Simulation summary

Nb3K2CsO9 [P3m1] by DFT (LDA) (remark: doubtful: it includes the strain energy of another functional's geometry) -> ΔH_mix relative to KNbO3 (R3m) and CsNbO3 (R3m) 14.95 meV per atom
Nb2KCsO6 [R3m] by DFT-HSE06 (remark: doubtful: the cell and its end members may not have kept one structure) -> ΔH_mix relative to KNbO3 (R3m) and CsNbO3 (R3m) 25.94 meV per atom